First-principles data

Q: What does DFT (r2SCAN) give for InAgAu2Sn2 in Immm?
A: The E_form is -0.06 eV per atom.

Q: What does DFT (PBEsol) give for cubic GeTe in No. 225?
A: The E_form is -0.13 eV per atom.
Measurements on GeTe (R3m) find a formation enthalpy of -7.8 kcal/mol (298 K).

Q: What does DFT (PBEsol) give for NaSbSeTe in No. 160?
A: The E_form is -0.54 eV per atom.

Task: estimate the DFT (PBE) result for BaSc₂TiO₆ in No. 155.
Answer: E_form -3.04 eV per atom

Task: estimate the DFT (LDA) result for Mo₄S₅SeTe₂ in No. 156 (remark: doubtful: it includes the strain energy of another functional's geometry).
Answer: E_form -0.80 eV per atom

Task: estimate the MACE-MPA-0 (machine-learned potential) result for PbHg2ZnTe4 in Aem2.
Answer: E_form -0.24 eV per atom

Task: estimate the MACE-MPA-0 (machine-learned potential) result for MnFeSn₄ in No. 97.
Answer: E_form -0.01 eV per atom

Task: estimate the DFT (PBEsol) result for CoNiGeSi in No. 11.
Answer: E_form -0.47 eV per atom

Q: What does r2SCAN+rVV10 give for Zr5S8Se2 in P-3m1 (remark: doubtful: it includes the strain energy of another functional's geometry)?
A: The E_form is -1.80 eV per atom.

Q: What does PBE+U give for SrCo₂Si₂O₈ in No. 5?
A: The E_form is -2.52 eV per atom.

Q: What does PET-MAD-S 1.6 (machine-learned potential) give for InAl₃N₄ in No. 6?
A: The E_form is -1.21 eV per atom.

Q: What does DFT (PBE) give for WNbSi₄ in No. 123?
A: The E_form is -0.41 eV per atom.

Q: What does PBE+U give for Na₂CrOF₄ in No. 63?
A: The E_form is -2.76 eV per atom.

Q: What does MACE-MPA-0 (machine-learned potential) give for Ti₃V₃C₄ in No. 156?
A: The E_form is -0.51 eV per atom.

Q: What does DFT (PBEsol) give for Hf₂Nb₂CrN₅ in No. 160?
A: The E_form is -1.39 eV per atom.

Q: What does MACE-MPA-0+D3(BJ) (machine-learned potential) give for In₃GaAs₂Sb₂ in No. 115?
A: The E_form is -0.12 eV per atom.